compound	case	method	remark	result
Si(111) with a monolayer of H (one on each outermost Si atom)	etch step (*Si)GeBr3 + HBr(g) → *SiH + GeBr4(g) (HBr breaking the last Ge-Si back bond), 1.15 nm² slab model	RPBE//r2SCAN+rVV10	not checked against measurements	adsorption energy before reaction (negative if bound) 0.06 eV; reaction energy (from the separated reactants to the separated products) -0.55 eV; reaction energy (from the separated reactants to the adsorbed products, before desorption) -0.35 eV; desorption energy of the gaseous product -0.20 eV
otherwise H-covered Ge(001)-2×1	reaction Sb(CH3)3(g) → Sb(CH3)2* + CH3* (dissociative adsorption) at the two atoms of one dimer (bare Ge and bare Ge), 2.56 nm² cell	r2SCAN+rVV10	not checked against measurements	adsorption energy before reaction (negative if bound) -1.43 eV; reaction energy (from the separated reactants to the product, at the best site found) -2.38 eV
hydroxylated α-Al2O3(0001), with 15.3 bridging OH per nm²	reaction O-Zr(NEtMe)3* + H2O → O-Zr(NEtMe)2(OH)* + HNEtMe (co-reactant's ligand exchange; following O-H* + Zr(NEtMe)4 → O-Zr(NEtMe)3* + HNEtMe; the grafted Zr is bonded to one O and two OH of the surface), 1.37 nm² cell	HSE06-D3(BJ)//r2SCAN+rVV10	not checked against measurements	adsorption energy before reaction (negative if bound) -0.60 eV; reaction energy (from the separated reactants to the separated products) -0.61 eV; reaction energy (from the separated reactants to the separated products, at the best site found) -0.71 eV; reaction energy (from the separated reactants to the adsorbed products, before desorption) -0.61 eV; desorption energy of the gaseous product -0.01 eV
F/NH-terminated β-Si3N4(0001) (6.0 F/nm², 6.0 NH/nm²)	etch step (*N)2(*NH)SiF + Cl(g) → (*N)2SiClF + *NH• (Cl• breaking the Si-N back bond (to *NH), from the Si side), A = 1.50 nm² per surface cell	HSE06-D3(BJ)//r2SCAN+rVV10 with a CCSD(T) cluster correction	not checked against measurements; the gas has taken charge in one state, which semilocal DFT tends to put too low; without the halogen atom's spin-orbit coupling	adsorption energy before reaction (negative if bound) 0.03 eV
α-cristobalite SiO2(101) slab terminated by 4.9 single Si–OH groups per nm² of surface	etch step (*O)SiF3 + FNO(g) → *ONO + SiF4(g) (FNO breaking the last Si-O back bond; once the site has reacted with 2 HF), 1.63 nm² slab model	HSE06-D3(BJ)//r2SCAN+rVV10	not checked against measurements	adsorption energy before reaction (negative if bound) -0.43 eV; reaction energy (from the separated reactants to the separated products) 0.04 eV; reaction energy (from the separated reactants to the adsorbed products, before desorption) -0.18 eV; desorption energy of the gaseous product 0.22 eV
bixbyite In2O3(111) with a bridging hydroxyl coverage of 3.4 OH/nm²	reaction O-SnI3* + H2O → O-SnI2(OH)* + HI (co-reactant's ligand exchange; following O-H* + SnI4 → O-SnI3* + HI; the grafted Sn is bonded to one O and one OH of the surface), lateral cell area of 1.78 nm²	HSE06-D3(BJ)//r2SCAN+rVV10	not checked against measurements	adsorption energy before reaction (negative if bound) -1.02 eV; reaction energy (from the separated reactants to the separated products) 0.97 eV; reaction energy (from the separated reactants to the adsorbed products, before desorption) 0.41 eV; desorption energy of the gaseous product 0.56 eV
clean GaP(110)	etch step HCl(g) → Cl (on 1 Ga) + H (on 1 P) (HCl splitting its H-Cl bond, starting over Ga and P), A = 1.25 nm² per surface cell	rev-vdW-DF2//r2SCAN+rVV10	not checked against measurements	adsorption energy before reaction (negative if bound) -0.29 eV; reaction energy (from the separated reactants to the product) -1.25 eV; energy of the same dissociation (from the separated reactants to its lowest product found, which may be bonded otherwise than in the equation) -1.42 eV
adsorbate-free amorphous HfO2	ligand transfer O* + Htfac → O-H* + tfac* (tfac = trifluoroacetylacetonate), which hands tfac to a top Hf atom (originally bonded to 5 O), A = 1.19 nm² per surface cell	RPBE//r2SCAN+rVV10	not checked against measurements; one patch of a glass that a learned potential made	adsorption energy before reaction (negative if bound) -0.31 eV; reaction energy (from the separated reactants to the product) -1.42 eV
H-terminated Ge(001)-(2×1) except at the reaction site	reaction NH3(g) → NH2* + H* (dissociative adsorption; NH2 goes to the Ge atom and H to the Sn atom) at the two atoms of one dimer (bare Ge and bare Sn), lateral cell area of 2.56 nm²	r2SCAN+rVV10	not checked against measurements	adsorption energy before reaction (negative if bound) -1.15 eV; reaction energy (from the separated reactants to the product) -0.76 eV
dimerized Si0.5Ge0.5(100) with OH at the Si end and H at the Ge end of each dimer, on alternating sides of the row	etch step (*GeH)(*Si)2Si(OH) + HF(g) → (*GeH)(*Si)2SiF + H2O(g) (HF replacing OH), reactant geometry at Si: r(Si–O) = 1.66, r(Si–Si) = 2.35 and 2.36, r(Si–Ge) = 2.47 Å, scissile bond 1.66 Å, A_cell = 1.22 nm²	HSE06-D3(BJ)//r2SCAN+rVV10 with a CCSD(T) cluster correction	not checked against measurements; one random arrangement of the alloy	adsorption energy before reaction (negative if bound) -0.60 eV; reaction energy (from the separated reactants to the separated products) -0.37 eV; reaction energy (from the separated reactants to the adsorbed products, before desorption) -0.79 eV; desorption energy of the gaseous product 0.42 eV
clean GaAs(110) surface	etch step *GaF + HF(g) → *GaF-F + H (on 1 As) (HF splitting its H-F bond; once the site has reacted with 1 HF), 1.35 nm² slab model	RPBE//r2SCAN+rVV10	not checked against measurements	adsorption energy before reaction (negative if bound) -0.43 eV
otherwise H-passivated 4H-SiC(11-20)	reaction H(g) + F* → HF(g) (abstraction by a radical) at a surface Si atom, next to an H-covered C atom, in-plane cell area 1.07 nm²	r2SCAN+rVV10	not checked against measurements	adsorption energy before reaction (negative if bound) -0.07 eV; reaction energy (from the separated reactants to the separated products) 0.75 eV; reaction energy (from the separated reactants to the adsorbed products, before desorption) 0.39 eV; desorption energy of the gaseous product 0.35 eV